First-principles data

| Formula | Symmetry | Method | Result | measured |
|---|---|---|---|---|
| CaTa2O6 | C2/m | r2SCAN | density 6.68 g/cm³; cohesive energy 7.14 eV/atom | - |
| chalcopyrite CuAlS2 | I-42d | r2SCAN | density 3.50 g/cm³; energy above competing phases -62 meV/atom; cohesive energy 4.32 eV/atom | density = 3.47 g/cm³ (chalcopyrite) |
| SrTa2Si4O14 | P21 | r2SCAN | density 4.38 g/cm³; cohesive energy 6.74 eV/atom | - |
| TaPtGa | P6₃/mmc, no. 194 | r2SCAN | density 15.69 g/cm³; energy above competing phases 131 meV/atom; cohesive energy 6.05 eV/atom; states at Fermi level 0.62 per eV per atom | - |